DFT results

crystal & symmetry & system & method & result & expt. \\
\hline
SnBi3 & R-3m & - & DFT (PBEsol) & density 9.716 g/cm³; mean distance to the nearest neighbour 3.137 Å; lattice constant a 8.840 Å; lattice constant c 11.30 Å; mean distance from the Bi site to its 2 nearest neighbours 3.120 Å & - \\
FeCo2Sn4 & I4/mmm & - & DFT (PBEsol) & density 9.114 g/cm³; mean distance to the nearest neighbour 2.677 Å; lattice constant a 6.163 Å; lattice constant c 6.222 Å; mean distance from the Sn site to its 6 nearest neighbours 2.677 Å & - \\
Pb$_{3}$GeTe$_{8}$ & P422, no. 89 & - & r2SCAN meta-GGA & density 7.307 g/cm³; mean distance to the nearest neighbour 2.976 Å; lattice constant a 6.971 Å; lattice constant c 8.020 Å; mean distance from Pb to its 8 nearest neighbours 3.395 Å; mean distance from Ge to its 8 nearest neighbours 3.236 Å & - \\
layered hexagonal scandium nitride & - & - & r2SCAN meta-GGA & density 3.626 g/cm³; mean distance to the nearest neighbour 2.150 Å; lattice constant a 3.723 Å; lattice constant c 4.499 Å; mean distance from the Sc site to its 5 nearest neighbours 2.189 Å & ScN (phase not stated): density 4.21 g/cm³ (theoretical density, cubic) \\
BeCdSSe & Pmc21 & - & r2SCAN meta-GGA & density 4.634 g/cm³; mean distance to the nearest neighbour 2.256 Å; lattice constant a 3.843 Å; lattice constant b 6.866 Å; lattice constant c 6.315 Å; mean distance from the Be site to its 4 nearest neighbours 2.205 Å & - \\
Ru2CuAl3 & Cmmm & - & r2SCAN meta-GGA & density 7.315 g/cm³; mean distance to the nearest neighbour 2.537 Å; lattice constant a 4.128 Å; lattice constant b 12.51 Å; lattice constant c 3.047 Å; mean distance from the Cu site to its 14 nearest neighbours 2.745 Å & - \\
cubic strontium chloride & - & (001) biaxial strain, ε = -4.5% & DFT (PBEsol) & density 3.392 g/cm³; mean distance to the nearest neighbour 2.936 Å; shortest distance from Cl to its first shell of neighbours 2.936 Å; longest distance from Cl to its first shell of neighbours 2.936 Å; strain normal to the (001) plane 2.970 % & unstrained SrCl2 (cubic, Fm-3m): density 3.052 g/cm³ (298 K) \\
ZnCu$_{2}$SnTe$_{3}$Se & Cm, no. 8 & - & r2SCAN meta-GGA & density 5.897 g/cm³; mean distance to the nearest neighbour 2.513 Å; lattice constant a 8.488 Å; lattice constant b 8.530 Å; lattice constant c 7.352 Å; β of the conventional cell 125.1 ° & - \\
SrLaAu2Sb2 & P-3m1 & - & r2SCAN meta-GGA & density 8.605 g/cm³; mean distance to the nearest neighbour 2.936 Å; lattice constant a 4.664 Å; lattice constant c 8.850 Å; mean distance from the Au site to its 3 nearest neighbours 2.719 Å & - \\
tin carbide (SnC) & Cm, no. 8 & - & DFT (PBEsol) & density 6.681 g/cm³; mean distance to the nearest neighbour 1.877 Å; mean distance from Sn to its 2 nearest neighbours 2.289 Å & - \\
YCoSi2 & Cmcm & - & DFT (PBEsol) & density 5.404 g/cm³; mean distance to the nearest neighbour 2.440 Å; lattice constant a 3.879 Å; lattice constant b 16.63 Å; lattice constant c 3.886 Å; mean distance from the Y site to its 15 nearest neighbours 3.069 Å & - \\
Li$_{6}$As$_{2}$O$_{6}$SeS & R3, no. 146 & - & r2SCAN meta-GGA & density 2.846 g/cm³; mean distance to the nearest neighbour 1.789 Å; lattice constant a 8.123 Å; lattice constant c 12.21 Å; mean distance from the Li site to its first shell of neighbours 2.121 Å & - \\
TiRh7 & Fm-3m & +2% biaxial strain in the (001) plane & r2SCAN meta-GGA & density 11.31 g/cm³; mean distance to the nearest neighbour 2.695 Å; shortest distance from Rh to its first shell of neighbours 2.695 Å; longest distance from Rh to its first shell of neighbours 2.747 Å; strain normal to the (001) plane -1.844 % & - \\
Sn2Si3 & Imm2 & - & r2SCAN meta-GGA & density 4.177 g/cm³; mean distance to the nearest neighbour 2.518 Å; lattice constant a 4.141 Å; lattice constant b 4.171 Å; lattice constant c 29.62 Å; mean distance from the Sn site to its 4 nearest neighbours 2.627 Å & - \\
Pt$_{5}$AlGa & P4/mmm, no. 123 & - & r2SCAN meta-GGA & density 16.31 g/cm³; mean distance to the nearest neighbour 2.607 Å; lattice constant a 3.915 Å; lattice constant c 7.122 Å; mean distance from the Ga site to its 8 nearest neighbours 2.551 Å & - \\
Rh4NiPtAl6 & I4/mmm & - & r2SCAN meta-GGA & density 8.665 g/cm³; mean distance to the nearest neighbour 2.573 Å; lattice constant a 4.217 Å; lattice constant c 17.83 Å; mean distance from Ni to its 8 nearest neighbours 2.572 Å; mean distance from Pt to its 8 nearest neighbours 2.572 Å & - \\